First-principles data

compound  case  method  remark  mean travel of the anions relative to the cations [Å]  effective charge of an anion over its travel [e]
Pca2₁ ZrO2 with 3.12% Y on cation sites and 1.56% Cl on anion sites  zero stress, single Zr31YO63Cl SQS, homogeneous polarization switching via Pbcm, O ions crossing the cation planes  r2SCAN+rVV10  -  0.683  -2.02
polar o-ZrO2 co-doped on the cation sublattice with Ge (6.25%) and Ti (6.25%)  zero stress, single Zr28Ge2Ti2O64 SQS, homogeneous polarization switching via Pbcm, O ions crossing the cation planes  r2SCAN+rVV10  the polar phase is strongly distorted  0.909  -2.03
polar orthorhombic (Pca21) Hf0.5Zr0.5O2 with Ba on 3.12% of the cation sites and compensating vacancies on 1.56% of the O sites  (001) film at +1% biaxial strain, one quasi-random Zr16Hf15BaO63 cell, uniform polarization reversal with oxygen crossing the cation planes, through Pbcm  r2SCAN+rVV10  -  0.688  -2.07
polar o-HfO2 co-doped on the cation sublattice with Y (3.12%) and V (3.12%)  zero stress, single Hf30YVO64 SQS, homogeneous polarization switching via Pbcm, O ions crossing the cation planes  r2SCAN+rVV10  -  0.725  -2.05
zinc- and titanium-codoped wurtzite GaN, with 16.7% and 16.7% of cation sites occupied, respectively  ε = +2% (biaxial), (0001) film, Ga32Zn8Ti8N48 SQS supercell, collective wurtzite-to-wurtzite inversion via the layered-hexagonal geometry  r2SCAN+rVV10  -  1.175  -3.08
beryllium- and germanium-codoped wurtzite GaN, with 8.33% and 8.33% of cation sites occupied, respectively  cell relaxed to zero stress, single Ga40Be4Ge4N48 SQS, all units switched together via the layered hexagonal phase  r2SCAN+rVV10  -  1.258  -2.98
polar Pca2₁ HfO2 containing Y on 6.25% of cation sites together with compensating O-site vacancies on 1.56% of O sites  uniform switching through the tetragonal structure, (111) film, ε_biax = +3%, one quasirandom Hf30Y2O63 cell  r2SCAN+rVV10  the tetragonal structure is no minimum here, so the path may pass by others  0.443  -1.92
polar o-ZrO2 co-doped on the cation sublattice with La (12.5%) and W (6.25%)  zero stress, single Zr26La4W2O64 SQS, homogeneous polarization switching via Pbcm, O ions crossing the cation planes  r2SCAN+rVV10  -  0.808  -2.02
polar orthorhombic (Pca21) ZrO2 with La on 6.25% of the cation sites and compensating vacancies on 1.56% of the O sites  (111) film at +1% biaxial strain, one quasi-random Zr30La2O63 cell, uniform polarization reversal through the tetragonal structure  r2SCAN+rVV10  the tetragonal structure is distorted  0.494  -1.96
zinc- and tin-codoped wurtzite AlN, with 25% and 25% of cation sites occupied, respectively  cell relaxed to zero stress, single Al24Zn12Sn12N48 SQS, all units switched together via the layered hexagonal phase  r2SCAN+rVV10  -  1.265  -2.96
polar Pca2₁ Hf0.5Zr0.5O2 containing Pr on 6.25% of cation sites together with compensating O-site vacancies on 1.56% of O sites  unstressed, a single quasi-random Hf15Zr15Pr2O63 supercell, uniform P reversal in which polar and spacer layers trade places  r2SCAN+rVV10  -  0.524  -1.95
ZrO2 in the polar orthorhombic Pca2_1 structure with Mg replacing 3.12% of the cations and O vacancies on 1.56% (compensating) and 1.56% (uncompensated) of the O sites  unstressed, a single quasi-random Zr31MgO62 supercell, uniform P reversal in which polar and spacer layers trade places  r2SCAN+rVV10  -  0.546  -2.02
polar o-Hf0.5Zr0.5O2 co-doped on the cation sublattice with Y (12.5%) and Mo (6.25%)  zero external stress, single Hf13Zr13Y4Mo2O64 SQS cell, concerted ferroelectric switching via tetragonal geometry  r2SCAN+rVV10  the tetragonal structure is distorted  0.527  -1.95
Si-alloyed polar Pca2₁ Hf0.75Zr0.25O2 with Si on 6.25% of cation sites  unstressed, a single quasi-random Hf23Zr7Si2O64 supercell, uniform P reversal in which polar and spacer layers trade places  r2SCAN+rVV10  -  0.440  -1.92
Pca2₁ Hf0.5Zr0.5O2  uniform switching through the tetragonal structure, (011) film, ε_biax = 0%, one quasirandom Hf16Zr16O64 cell  r2SCAN+rVV10  -  0.574  -1.96
polar Pca2₁ Hf0.25Zr0.75O2 containing Y on 6.25% of cation sites together with compensating O-site vacancies on 1.56% of O sites  zero stress, single Zr23Hf7Y2O63 SQS, homogeneous polarization switching via Pbcm, O ions crossing the cation planes  r2SCAN+rVV10  -  0.710  -2.02
polar o-HfO2 co-doped on the cation sublattice with Y (6.25%) and W (3.12%)  unstressed, a single quasi-random Hf29Y2WO64 supercell, uniform P reversal in which polar and spacer layers trade places  r2SCAN+rVV10  -  0.570  -1.95
Ti-alloyed polar Pca2₁ HfO2 with Ti on 12.5% of cation sites  uniform switching through the tetragonal structure, (001) film, ε_biax = -2%, one quasirandom Hf28Ti4O64 cell  r2SCAN+rVV10  the tetragonal structure is distorted  0.611  -2.03
polar Pca2₁ Hf0.5Zr0.5O2 containing Sr on 6.25% of cation sites together with compensating O-site vacancies on 3.12% of O sites  (001)-oriented film at -2% epitaxial strain, biaxial, one Hf15Zr15Sr2O62 special quasirandom structure, uniform switching in which polar layers become spacers and vice versa  r2SCAN+rVV10  -  0.538  -2.05